HSE06 predicts that Ga4SrBa3Si4 [P-6m2] (-2.25% axial strain in the [0001] direction) has a lowest optical-branch frequency at the BZ center (negative for an imaginary mode) of -42.91 cm^-1.
MACE-MPA-0 (machine-learned potential) predicts that ZnIn2GeN4 [Pm] has a lowest optical-branch frequency at the BZ center (negative for an imaginary mode) of 76.14 cm^-1.
r2SCAN+D3(BJ)-ATM gives Nb2ScK3O8 [P-3m1] a lowest optical-branch frequency at the BZ center (negative for an imaginary mode) of 12.63 cm^-1, an orientationally averaged electronic relative permittivity εr,∞ of 3.276, a directionally averaged long-wavelength refractive index of 1.810 and a linear birefringence (e-ray index minus o-ray index) of 0.031.
r²SCAN predicts that C40 VSi2 [P6222] (+1.2% uniaxial strain along [11-20]) has a lowest optical-branch frequency at the BZ center (negative for an imaginary mode) of 158.3 cm^-1.
r2SCAN+rVV10 predicts that rock-salt PbSe [Fm-3m] ((110) biaxial strain, ε = +0.5%) has a lowest optical-branch frequency at the BZ center (negative for an imaginary mode) of 35.45 cm^-1.
r²SCAN predicts that KHBr2 [I4/mcm] has a lowest optical-branch frequency at the BZ center (negative for an imaginary mode) of 39.21 cm^-1, an orientationally averaged electronic relative permittivity εr,∞ of 2.783, a directionally averaged long-wavelength refractive index of 1.668 and a linear birefringence (e-ray index minus o-ray index) of -0.181.
HSE06 predicts that MgRh3Ca2 [R-3m] has a lowest optical-branch frequency at the BZ center (negative for an imaginary mode) of 64.91 cm^-1.
r²SCAN gives GaOsNbCa [F-43m] a lowest optical-branch frequency at the BZ center (negative for an imaginary mode) of 146.3 cm^-1.
In the lab, unstrained NiSi2 (Fm-3m) shows a resistivity of 50 μΩ cm (approximate value, silicide formed at 750 C) and a resistivity of 50 μΩ cm (approximate). r²SCAN predicts that NiSi2 [Fm-3m] (-1% biaxial strain in the (001) plane) has a lowest optical-branch frequency at the BZ center (negative for an imaginary mode) of 321.4 cm^-1, a ρab (phonon-limited, 300 K) of 11.79 μΩ·cm, a phonon contribution to the c-axis resistivity at 300 K of 10.78 μΩ·cm, a λ of 0.269 and an electronic mean free path at T = 300 K of 14.15 nm.
PBEsol predicts that RuCu3 [Pmmm] has a lowest optical-branch frequency at the BZ center (negative for an imaginary mode) of 101.3 cm^-1, a λ of 0.379 and an electronic mean free path at T = 300 K of 7.225 nm.
PBEsol predicts that WTaN [P4/nmm] has a lowest optical-branch frequency at the BZ center (negative for an imaginary mode) of 110.9 cm^-1, a ρab (phonon-limited, 300 K) of 9.003 μΩ·cm, a phonon contribution to the c-axis resistivity at 300 K of 43.68 μΩ·cm, a λ of 0.407 and an electronic mean free path at T = 300 K of 15.96 nm.
r²SCAN predicts that Sn11C [P3m1] has a lowest optical-branch frequency at the BZ center (negative for an imaginary mode) of 23.82 cm^-1.
r²SCAN gives Y2TeSeF2 [C2/m] a lowest optical-branch frequency at the BZ center (negative for an imaginary mode) of 33.93 cm^-1, an orientationally averaged electronic relative permittivity εr,∞ of 5.765 and a directionally averaged long-wavelength refractive index of 2.401.
r²SCAN predicts that SrMnCoP2 [I-4m2] has a lowest optical-branch frequency at the BZ center (negative for an imaginary mode) of 116.5 cm^-1.
HSE12s gives Nb2Ni [P63/mmc] a lowest optical-branch frequency at the BZ center (negative for an imaginary mode) of 85.44 cm^-1.
PBEsol gives TiSn3S5Se3 [R3m] a lowest optical-branch frequency at the BZ center (negative for an imaginary mode) of -34.47 cm^-1.
PET-OMAD-S (machine-learned potential) gives ZnLiLa2Si2 [P-6m2] a lowest optical-branch frequency at the BZ center (negative for an imaginary mode) of 45.93 cm^-1.
SevenNet-l3i5 (machine-learned potential) gives Nb6C2ON3 [Cm] ((001) biaxial strain, ε = -2.4%) a lowest optical-branch frequency at the BZ center (negative for an imaginary mode) of 128.1 cm^-1.
r2SCAN+D3(BJ) gives As2Se3 [P-3m1] (at 2 GPa) a lowest optical-branch frequency at the BZ center (negative for an imaginary mode) of 70.46 cm^-1.
r²SCAN gives Zn4BeS5 [I-4m2] ((001) biaxial strain, ε = +2.4%) a lowest optical-branch frequency at the BZ center (negative for an imaginary mode) of 74.45 cm^-1, an orientationally averaged electronic relative permittivity εr,∞ of 5.335, a directionally averaged long-wavelength refractive index of 2.310 and a linear birefringence (e-ray index minus o-ray index) of -0.026.
MACE-MPA-0 (machine-learned potential) gives In2MgSr [Fm-3m] a lowest optical-branch frequency at the BZ center (negative for an imaginary mode) of 72.29 cm^-1.
HSE06 predicts that ScPdF6 [P-1] has a lowest optical-branch frequency at the BZ center (negative for an imaginary mode) of 80.27 cm^-1.
HSE06 predicts that Zr3Sc [P4/mmm] has a lowest optical-branch frequency at the BZ center (negative for an imaginary mode) of 95.88 cm^-1.
r²SCAN gives ZnNiLu2 [Amm2] a lowest optical-branch frequency at the BZ center (negative for an imaginary mode) of 82.73 cm^-1.